Task: estimate the PBE result for trigonal zinc hexafluorozirconate (ZnZrF6) [No. 163].
Answer: volume 15.0 Å³ per atom

Q: What does r2SCAN+U+rVV10 give for monoclinic KMoCl6 [No. 5]?
A: The largest atomic moment is 0.76 μB, the magnetisation is 0.00 T and the lead of parallel spins over the best other order is -1 meV per magnetic atom.

Q: What does PBE give for hexagonal GdPtSn [No. 189]?
A: The magnetic moment is 0.00 μB per atom.

Q: What does r2SCAN give for monoclinic Na3AgBi2O6 [No. 5]?
A: The density is 6.99 g/cm³, the energy above competing phases is 20 meV/atom and the cohesive energy is 3.60 eV/atom.